Compound  Symmetry  Theory  Result
tetragonal Co2Pd5AlS2  #139  r²SCAN  calculated electronic band gap 0.0 eV
triclinic RuNb2O5  #2  r²SCAN  E_form -2.4 eV atom⁻¹